Simulation summary

formula	space group	system	method	remark	energy of formation [eV]
La4Te7	Cmm2, no. 35	neutral vacant tellurium site (Va(Te)) (5-fold site), 33-atom cell, La-rich growth conditions	r²SCAN	-	1.0
AlZnMg6	P-6m2, no. 187	neutral antisite aluminum on the zinc sublattice (Al(Zn)), 48-atom cell, chemical potentials of the pure elements	GGA-PBEsol	-	0.2
In4NPAs2	Pmm2, no. 25	neutral antisite phosphorus on the indium sublattice (P(In)) (next to 2 N), 32-atom cell, chemical potentials of the pure elements	LAK	doubtful: it includes the strain energy of another functional's geometry	1.3
ZrTa2Nb3	P4/mmm	neutral N interstitial, 24-atom cell, from the pure elements	GGA-PBEsol	-	-3.5
Cu3K3As2	R-3m, no. 166	neutral vacant copper site (Va(Cu)), 32-atom cell, chemical potentials of the pure elements	DFT-LDA	doubtful: it includes the strain energy of another functional's geometry	0.8
SbBrCl3	P1, no. 1	neutral vacant bromine site (Va(Br)) (site 1 of 2), 30-atom cell, chemical potentials of the pure elements	r²SCAN+D4	-	1.1
InMnAgTe3	P1, no. 1	neutral tellurium self-interstitial (Te(i)), 36-atom cell, chemical potentials of the pure elements	r²SCAN+rVV10	doubtful: it includes the strain energy of another functional's geometry	1.3
Ru3MoV2	P4/mmm, no. 123	neutral vacant ruthenium site (Va(Ru)) (14-fold site), 24-atom cell, chemical potentials of the pure elements	PET-OMAD-S (machine-learned potential)	-	1.8
ScY3La3Se8	R-3m, no. 166	neutral antisite scandium on the lanthanum sublattice (Sc(La)), 30-atom cell, chemical potentials of the pure elements	PET-OMat-S (machine-learned potential)	-	1.1
Sn5Ge5Si6	P1, no. 1	neutral vacant tin site (Va(Sn)) (site 3 of 5), 32-atom cell, chemical potentials of the pure elements	rev-vdW-DF2	doubtful: it includes the strain energy of another functional's geometry	0.6
AlGa5N5P	Cm, no. 8	neutral vacant nitrogen site (Va(N)) (site 3 of 5), 36-atom cell, chemical potentials of the pure elements	GGA-PBEsol	-	2.4
HfVPd3Te10	P1	neutral Te vacancy (site 5 of 10), 30-atom cell, from the pure elements	r²SCAN	doubtful: it includes the strain energy of another functional's geometry	1.3
Pb3Ti2SnO9	Pmm2	neutral O vacancy (site 3 of 6), 30-atom cell, from the pure elements	r²SCAN+rVV10	doubtful: it includes the strain energy of another functional's geometry	5.5
Sn3Ge3Si	P1, no. 1	neutral vacant germanium site (Va(Ge)) (site 1 of 6), 42-atom cell, chemical potentials of the pure elements	PET-MAD-S 1.6 (machine-learned potential)	-	2.2
AlCoMo3Nb3	R3, no. 146	neutral vacant cobalt site (Va(Co)), 32-atom cell, chemical potentials of the pure elements	HSE	doubtful: it includes the strain energy of another functional's geometry	3.3
V2TaTiO6	R3, no. 146	neutral interstitial lithium atom (Li(i)), 40-atom cell, chemical potentials of the pure elements	r²SCAN+rVV10	-	-0.4
PbMg4P2As2	P4/mmm, no. 123	neutral vacant lead site (Va(Pb)), 36-atom cell, chemical potentials of the pure elements	r²SCAN	-	2.5
AlRh9V2	P4/mmm, no. 123	neutral vacant vanadium site (Va(V)), 48-atom cell, chemical potentials of the pure elements	PET-OMat-S (machine-learned potential)	-	3.5
InNi8Sc3	P3m1, no. 156	neutral vacant nickel site (Va(Ni)) (site 1 of 4), 36-atom cell, chemical potentials of the pure elements	GGA-PBEsol	-	2.0
MgGa2Te4	R-3m	neutral Mg-on-Te antisite (4-fold site), 28-atom cell, from the pure elements	rVV10	-	1.5
Si3C	Cmcm, no. 63	neutral interstitial oxygen atom (O(i)), 32-atom cell, C-rich growth conditions	r²SCAN	-	-3.1
GaZn2Ru4Ge	P4/mmm, no. 123	neutral antisite germanium on the ruthenium sublattice (Ge(Ru)), 32-atom cell, chemical potentials of the pure elements	GGA-PBEsol	-	0.5
HfZr2Cr2N5	C2/m	neutral Zr vacancy, 30-atom cell, from the pure elements	HSE	doubtful: it includes the strain energy of another functional's geometry	2.2
TiHf2S4Se2	-	neutral vacant sulfur site (Va(S)) (next to 3 Hf) in a sheet, 27-atom cell, chemical potentials of the pure elements	GGA-PBEsol	doubtful	2.8
TiBr2I	Amm2, no. 38	neutral interstitial oxygen atom (O(i)), 32-atom cell, chemical potentials of the pure elements	HSE06+D3(BJ)	doubtful: it includes the strain energy of another functional's geometry	-1.9
Ga3CuIr4	I4/mmm, no. 139	neutral vacant copper site (Va(Cu)), 32-atom cell, chemical potentials of the pure elements	r²SCAN	-	0.8
RuYSi	P4/nmm, no. 129	neutral vacant silicon site (Va(Si)), 24-atom cell, chemical potentials of the pure elements	HSE	doubtful: it includes the strain energy of another functional's geometry	4.5
Cs3TeO4F	P-43m, no. 215	neutral fluorine self-interstitial (F(i)), 36-atom cell, chemical potentials of the pure elements	r²SCAN	-	-1.5
cubic CeO2	-	neutral interstitial zinc atom (Zn(i)), 24-atom cell, O-rich growth conditions	r²SCAN	-	2.8
Sn2Si4C3Ge3	P1, no. 1	neutral vacant carbon site (Va(C)) (next to 3 Si), 24-atom cell, chemical potentials of the pure elements	vdW-DF2	doubtful: it includes the strain energy of another functional's geometry	-1.4
LaIr2Al3	P6/mmm	neutral Al-on-Ir antisite, 36-atom cell, from the pure elements	r²SCAN	-	1.3
BiMnNa	P4/nmm, no. 129	neutral vacant bismuth site (Va(Bi)), 24-atom cell, chemical potentials of the pure elements	mBEEF	doubtful: it includes the strain energy of another functional's geometry	2.5